{"compound": "SrSn8", "space_group": "I4/mmm", "method": "r2SCAN", "optical dielectric constant (real part, 633 nm)": -23, "optical dielectric constant (imaginary part, 633 nm)": 36}
{"compound": "Dy₃Sc₂S₇", "space_group": "C2/m", "method": "r2SCAN", "optical dielectric constant (real part, 633 nm)": 5.0, "optical dielectric constant (imaginary part, 633 nm)": 0.67}
{"compound": "Pt₂B", "space_group": "Pnma", "method": "r2SCAN", "optical dielectric constant (real part, 633 nm)": 2.1, "optical dielectric constant (imaginary part, 633 nm)": 18}
{"compound": "dizirconium carbide (Zr₂C)", "space_group": "P3̄m1", "method": "r2SCAN", "optical dielectric constant (real part, 633 nm)": 1.6, "optical dielectric constant (imaginary part, 633 nm)": 15}
{"compound": "U3Fe2Ge7", "space_group": "Cmmm", "method": "r2SCAN", "optical dielectric constant (real part, 633 nm)": 2.1, "optical dielectric constant (imaginary part, 633 nm)": 22}
{"compound": "La₄CoAu₂", "space_group": "C2/m", "method": "r2SCAN", "optical dielectric constant (real part, 633 nm)": -5.6, "optical dielectric constant (imaginary part, 633 nm)": 17}
{"compound": "Mn2Fe3", "space_group": "P4/mmm", "method": "r2SCAN", "optical dielectric constant (real part, 633 nm)": -3.4, "optical dielectric constant (imaginary part, 633 nm)": 29}
{"compound": "NbMn4Rh", "space_group": "F-43m", "method": "r2SCAN", "optical dielectric constant (real part, 633 nm)": 0.08, "optical dielectric constant (imaginary part, 633 nm)": 32}
{"compound": "Sc₈CP₃Se₃", "space_group": "R3̄m", "method": "r2SCAN", "optical dielectric constant (real part, 633 nm)": 5.3, "optical dielectric constant (imaginary part, 633 nm)": 5.0}
{"compound": "La₂AgAl₇", "space_group": "P4̄m2", "method": "r2SCAN", "optical dielectric constant (real part, 633 nm)": -5.3, "optical dielectric constant (imaginary part, 633 nm)": 31}
{"compound": "Mg2Au2In", "space_group": "P4/mbm", "method": "r2SCAN", "optical dielectric constant (real part, 633 nm)": -25, "optical dielectric constant (imaginary part, 633 nm)": 13}
{"compound": "V₂W₂Mo₃", "space_group": "C2/m", "method": "r2SCAN", "optical dielectric constant (real part, 633 nm)": -2.1, "optical dielectric constant (imaginary part, 633 nm)": 28}
{"compound": "Mg₂Rh₂Ge", "space_group": "P4/mbm", "method": "r2SCAN", "optical dielectric constant (real part, 633 nm)": 4.4, "optical dielectric constant (imaginary part, 633 nm)": 14}
{"compound": "Mg5Ni6Ge", "space_group": "Immm", "method": "r2SCAN", "optical dielectric constant (real part, 633 nm)": -4.9, "optical dielectric constant (imaginary part, 633 nm)": 12}
{"compound": "ThCr₂B₆", "space_group": "Immm", "method": "r2SCAN", "optical dielectric constant (real part, 633 nm)": -2.4, "optical dielectric constant (imaginary part, 633 nm)": 19}
{"compound": "Co₄Ni", "space_group": "Immm", "method": "r2SCAN", "optical dielectric constant (real part, 633 nm)": -11, "optical dielectric constant (imaginary part, 633 nm)": 20}